compound  symmetry  case  functional  remark  result
AuIn2  P4/mmm  -  r2SCAN-L  doubtful  mean Fermi velocity 9.515 10⁵ m/s
VRh3  R-3m  -  HISS  -  density of states within about 0.4 eV of the Fermi level 0.390 states/eV per atom
CaMnF6  R-3m  on the lattice of SrMnF6  PET-OMat-S (machine-learned potential)  -  lowest optical phonon at the zone centre (negative if imaginary) -108.8 cm⁻¹
SrPd2As2  I4/mmm  -  r²SCAN  -  formation energy -0.85 eV per atom